DFT results

Al3Pt4Y2Ge [P-4m2, #115], neutral Ge_i defect, 30-atom host supercell by r²SCAN → density of states within about 0.4 eV of the Fermi energy 0.433 states/eV per atom
RuLi2Na3O4 [C2, #5] by GGA-PBEsol (remark: doubtful) → effective mass of electrons 3.51 m₀
LaIrAl3 [I4mm], (100) surface, 8.6 Å film by BLYP (remark: doubtful: it includes the strain energy of another functional's geometry) → surface energy σ 0.89 J/m²
ordered Ge0.875Si0.125 [Pm, #6], neutral v_Ge defect (site 4 of 14), 32-atom supercell, Si-rich conditions by LDA (remark: doubtful: it includes the strain energy of another functional's geometry) → formation energy E_f 2.39 eV